Simulation summary

Compound & System & Theory & Result \\
\hline
trippkeite (As$_2$CuO$_4$) & - & HSE06+D3 & ω$_{max}$(Γ) with LO-TO splitting 837 cm-1 \\
red bronze KMo$_3$O$_9$ & on the r2SCAN structure & QSGW & calculated minimum vertical gap between the valence and conduction bands 1.71 eV \\